DFT results

Within ωB97M-V//ωB97X-D3(BJ), gaseous NbCl4(OiPr) (name: tetrachloro(isopropoxo)niobium) is found to have a Nb 4d component of the MO hosting the attached electron after geometry relaxation of the anion of 68 %, a Cl 3p component of the MO hosting the attached electron after geometry relaxation of the anion of 25 %, a weight of the relaxed anion's excess-electron orbital outside the span of the occupied free-atom shells of 6 % and a r.m.s. radius of the attached electron's orbital in the geometry-optimised anion of 1.6 Å.